Computed values

With DFT-r2SCAN, we obtain for trigonal GaGeO$_3$ (P$\bar{3}$1m, No. 162) a depth of the self-trapped hole's level of 1.07 eV and a hole self-trapping energy of 0.25 eV.
With DFT-r2SCAN, we obtain for monoclinic Nb$_3$BaO$_7$N (Cm, No. 8) a depth of the self-trapped hole's level of 1.37 eV and a hole self-trapping energy of 0.561 eV.
With r²SCAN+rVV10, we obtain for orthorhombic CsScSe$_2$O$_6$ (Pnma, No. 62) a depth of the self-trapped hole's level of 2.14 eV and a hole self-trapping energy of 0.922 eV.
Calculations on orthorhombic SrGeO$_2$ (Pmmn, No. 59) with r²SCAN+rVV10 yield a depth of the self-trapped hole's level of 0.91 eV and a hole self-trapping energy of 0.336 eV.
With DFT-r2SCAN, we obtain for double perovskite barium indium niobate a depth of the self-trapped hole's level of 1.46 eV and a hole self-trapping energy of 0.41 eV.
Calculations on BaSrLaBiO6 (P-1) with DFT-r2SCAN yield a depth of the self-trapped hole's level of 1.70 eV and a hole self-trapping energy of 0.58 eV.
With DFT-r2SCAN, we obtain for hexagonal Ba$_3$SbBO$_3$ (P6$_3$/mmc, No. 194) a depth of the self-trapped hole's level of 0.58 eV, a hole self-trapping energy of 0.13 eV and a depth of the level of a hole self-trapped on O of 0.00 eV.
With DFT-r2SCAN, we obtain for orthorhombic BiCd$_2$O$_6$As (Cmc2$_1$, No. 36) a depth of the self-trapped hole's level of 1.00 eV and a hole self-trapping energy of 0.387 eV.
Calculations on monoclinic SnZr$_3$O$_7$ (P2$_1$, No. 4) with DFT-r2SCAN yield a depth of the self-trapped hole's level of 1.86 eV and a hole self-trapping energy of 0.842 eV.
Calculations on Mg2CdSeS2 (Cmc21) with DFT-r2SCAN yield a depth of the self-trapped hole's level of 1.40 eV and a hole self-trapping energy of 0.32 eV.
Calculations on Mg2InAsN4 (Pmn21) with DFT-r2SCAN yield a depth of the self-trapped hole's level of 0.65 eV and a hole self-trapping energy of 0.15 eV.
Calculations on tetragonal ReLiO$_2$F$_4$ (P$\bar{4}$2$_1$m, No. 113) with r²SCAN+rVV10 yield a depth of the self-trapped hole's level of 3.04 eV and a hole self-trapping energy of 1.06 eV.
With DFT-r2SCAN, we obtain for monoclinic Li$_3$TaO$_4$ (lithium orthotantalate) (P2/c, No. 13) a depth of the self-trapped hole's level of 2.47 eV and a hole self-trapping energy of 0.823 eV.
With DFT-r2SCAN, we obtain for NaBi5Ta4O18 (Cm) a depth of the self-trapped hole's level of 1.49 eV and a hole self-trapping energy of 0.472 eV.
With r²SCAN+rVV10, we obtain for monoclinic YAs$_{15}$O$_{24}$ (Pm, No. 6) a depth of the self-trapped hole's level of 2.27 eV and a hole self-trapping energy of 1.00 eV.
Calculations on monoclinic BiLaCaSrO$_6$ (Pc, No. 7) with DFT-r2SCAN yield a depth of the self-trapped hole's level of 1.75 eV and a hole self-trapping energy of 0.608 eV.